At the r2SCAN+rVV10 level, tetragonal Cu2 Ni1 Ta1 Ti1 (P4/nmm) shows a calculated VBM–CBM gap of 0.0 eV. According to PBEsol, Zr6MoWN12 (Cm) has a calculated VBM–CBM gap of 1.4 eV. According to HISS, triclinic C30H20 (P-1) has a calculated VBM–CBM gap of 2.3 eV. At the B3LYP level, Cd4Se3Te (R3m) shows a calculated VBM–CBM gap of 1.2 eV. According to PBEsol, tetragonal Cd5 Fe1 Y1 (P4/mmm) (+1.6% biaxial strain in the (110) plane, other dimensions held) (remark: not the ground state) has a calculated VBM–CBM gap of 0.0 eV. At the rVV10 level, trigonal Mo1 S2 Se2 Ti1 (P3m1) (+3% uniaxial strain along [11-20], other dimensions held) shows a calculated VBM–CBM gap of 0.0 eV. According to LDA, tetragonal Ag1 Nb1 O4 Zn1 (I-4) (+0.75% biaxial strain in the (001) plane) has a calculated VBM–CBM gap of 2.0 eV. At the HSE06 level, trigonal Cd1 Co2 La2 Zn1 (P-3m1) shows a calculated VBM–CBM gap of 0.0 eV.